compound & method & remark & semi-local surface gap normalised to the bulk value, Eg,surf/Eg,bulk [%] \\
\hline
wurtzite BeSe & derived from a search for surface states (r2SCAN) & may differ on a face or cut of like energy & 92 \\